DFT results

crystal  symmetry  system  theory  remark  mean electron mass [m_e]
HfTiO4  P-421m  -0.5% uniaxial strain along [100]  rev-vdW-DF2  doubtful  4.12
ordered GaP0.75As0.25  Cm  -1.5% [010] uniaxial strain  revPBE+D3(BJ)  doubtful  0.10
Na2PdC2  P-3m1  at 5 GPa  rSCAN  -  0.21
Cd4Pb2S3Se3  P3m1  -  GGA-PBEsol  -  0.29
KSrVO4  Pnma  -  GGA-PBE  doubtful  5.93
YInTe2Cl2  -  sheet  GGA-PBEsol  -  0.73
WN2  Fd-3m  -  GGA-PBEsol  -  0.14
CsAu3SbCl  P3m1  -  GGA-PBEsol  -  0.20
ordered Ge0.5Si0.5O2  P63  -  GGA-PBEsol  -  0.55
InAlN2  P-6m2  -  GGA-PBE  -  0.13
HfGeSi2O8  Pmmm  -  mBJ  -  0.63
ordered Hf0.5Zr0.5Se2  P-4m2  -  PW91  doubtful: the gap is so narrow that the bands may be inverted  0.44